Calculated properties

Within r²SCAN shifted to the HSE06 gap, Mn<sub>2</sub>ZrSe<sub>4</sub> [P4<sub>1</sub>22] is found to have a refractive index for 589 nm light polarised normal to the c axis of 3.47 and a refractive index n<sub>c</sub> at 589 nm of 3.37.
Within r²SCAN shifted to the HSE06 gap + SOC, CsBi(SeO<sub>4</sub>)<sub>2</sub> [R-3] is found to have a refractive index for 589 nm light polarised normal to the c axis of 1.84 and a refractive index n<sub>c</sub> at 589 nm of 1.86.